Calculated properties

Formula; Case; Functional; Remark; Isotropic Ge-73 hyperfine coupling of the atom with the most spin (charge state -1) [MHz]
an O vacancy near the interface of GeO2 on Ge(001); 2.7 Å into the amorphous GeO2 from interface 1, at a site bonded to 2 Ge; HSE06; "one site in one model; the carrier is trapped on other atoms nearby; its rebonding leaves an atom further out short of a bond; a charge may be bound only by the small cell; this method missed its lab check"; -148.1
a Ge vacancy near the interface of pseudomorphic Ge on Si(001); 8.0 Å into the Ge from interface 1, at a site bonded to 4 Ge; HSE06; "one site in one model; this method missed its lab check"; -217.1